1. ordered Sn0.5Ge0.5Se, free-standing 2D crystal: revTPSS mean electron mass 0.18 electron masses
2. cubic rubidium fluorosilicate: PBE static permittivity 5.9